Simulation summary

Q: What does r²SCAN-D4//ωB97X-D3(BJ) give for the gas-phase oxidative addition of SiH₂Cl₂ to CoCl₂ to form Co(SiH₂Cl)Cl₃ (remark: the same calculation in ωB97M-V missed its lab check on transition metals' reaction enthalpies; a species has a lower, rearranged form; a species is a high-lying sextet, not what would really form)?
A: The enthalpy of reaction at 298 K is 175.7 kJ/mol.

Task: estimate the r²SCAN-D4//ωB97X-D3(BJ) result for the gas-phase ligand exchange Ti(CH3)I3 + Al(CH3)3 → Ti(CH3)2I2 + Al(CH3)2I (remark: not checked against measurements).
Answer: enthalpy of reaction at 298 K 10.9 kJ/mol